crystal	space group	method	⟨dNN⟩ (Nb site, 3-fold coordination) [Å]
Ti2Nb6C4AsP3	Cm	r2SCAN meta-GGA	2.228